DFT results

Crystal	Space group	Case	Method	Result
4H-SiC	P63mc	S on C's site, 4H polytype, charge +1, spin 1/2, on the hexagonal site of C, about Cs symmetry, nucleus: C with 4 Si at 1.84 to 1.89 Å, 1.84 Å from the atom with the most spin	r²SCAN on HSE06 geometries	net spin on the atom (in its Voronoi cell) 0.027 electrons
monoclinic HfO2	P21/c, monoclinic	complex formed by a magnesium dopant on a hafnium site and copper in an interstitial position, charge 0, spin 1/2, about C1 symmetry, nucleus: Hf with 7 O at 2.07 to 2.22 Å and 1 Cu at 2.65 Å, 2.65 Å from the atom with the most spin	HSE06	net spin on the atom (in its Voronoi cell) -0.005 electrons; net d spin on the atom (in its PAW sphere) -0.004 electrons